Calculated properties

Crystal  Symmetry  Case  Method  Remark  Result
rhombohedral AlO6ScV2  R3  point defect Ge_Al, 1 in 4  r²SCAN+rVV10  doubtful: the average over energy may be far from the value at the Fermi level itself, and can even change the other way  density of states N(E) averaged over approximately EF ± 0.4 eV 0.245 states/eV per atom
monoclinic Au5Hg2Pd2  C2/m  -  DFT (PBEsol)  -  heat of formation -0.06 eV atom⁻¹
monoclinic CoSc2Si2  C2/m  point defect Bi_Si (next to 1 Co, 7 Sc and 1 Si), 12.5% Bi  hybrid DFT (HSE06)  -  density of states N(E) averaged over approximately EF ± 0.4 eV 0.431 states/eV per atom
monoclinic Cu2Se2SiTe2Zn  C2  point defect B_Si, 1 in 4  MACE-MPA-0 (machine-learned potential)  -  energy of substitution 1.03 eV